Within DFT-PBE, GeIr2Ti3V2 (P-4m2) is found to have a calculated E_gap of 0.00 eV.